Task: estimate the DFT-r2SCAN result for monoclinic ordered Si0.5Ge0.25Sn0.25 in Cm.
Answer: mean distance from Sn to its 4 nearest neighbours 2.575 Å

Task: estimate the DFT-HSE06 result for triclinic ordered ZnSn0.25Ge0.75N2 in P1.
Answer: mean distance from Sn to its 4 nearest neighbours 2.036 Å

Task: estimate the DFT-HSE06 result for monoclinic ordered Sn0.5Ge0.5S2 in P21.
Answer: mean distance from Sn to its 4 nearest neighbours 2.423 Å and mean distance from Ge to its 4 nearest neighbours 2.218 Å

Q: What does DFT-r2SCAN give for Sn2Ge7Si in Cm?
A: The mean distance from Sn to its 4 nearest neighbours is 2.620 Å.

Q: What does DFT-PBEsol give for Sn3PbGe8 in Cm?
A: The mean distance from Sn to its 4 nearest neighbours is 2.730 Å and the mean distance from Pb to its 4 nearest neighbours is 2.779 Å.